Calculated properties

- aluminum [Fm-3m], substitutional Si impurity: optB86b-vdW on r2SCAN geometries (remark: not checked against measurements) solution energy of Si relative to bulk Si 0.51 eV